First-principles data

| Compound | Symmetry | Case | Method | Remark | Distance from the W atom to its nearest neighbour, Se (charge +1) [Å] | Displacement of the W atom from the lattice site (charge +1) [Å] |
|---|---|---|---|---|---|---|
| Zn7MgSe8 | F-43m | W incorporated on the Zn sublattice (WZn), alloy with ordered site occupancy, 4b crystallographic site with 4 adjacent selenium atoms, 2.47 Å away on average | DFT-r2SCAN | this charge state isn't settled | 2.49 | 0.14 |